Simulation summary

Task: estimate the rVV10 result for SSe2Sn3Te3 (space group P1, #1).
Answer: calculated density 5.899 g/cm³, mean nearest-neighbor separation 2.829 angstrom, cell length a 7.035 angstrom, length of lattice vector b 7.163 angstrom, lattice constant c 7.183 angstrom and mean Sn-site bond distance (CN = 6) 2.951 angstrom

In the lab, NiS (millerite, R3m) shows a density of 5.374 g/cm³ (at STP).
Q: What does PBEsol give for NiS (space group Fm-3m, #225)?
A: The calculated density is 5.967 g/cm³, the mean nearest-neighbor separation is 2.329 angstrom, the cell length a is 4.657 angstrom and the mean Ni-site bond distance (CN = 6) is 2.329 angstrom.

Task: estimate the HSE06 result for B2Ba2CaSSe5 (space group P1, #1).
Answer: calculated density 4.236 g/cm³, mean nearest-neighbor separation 2.253 angstrom, cell length a 6.820 angstrom, length of lattice vector b 6.870 angstrom, lattice constant c 8.293 angstrom and average distance from S to the nearest atom 1.805 angstrom

Task: estimate the r2SCAN result for F2OSe2Sr2Zn2 (space group I4/mmm, #139).
Answer: calculated density 5.488 g/cm³, mean nearest-neighbor separation 2.395 angstrom, cell length a 4.094 angstrom, lattice constant c 18.70 angstrom and mean Sr-site bond distance (CN = 4) 2.483 angstrom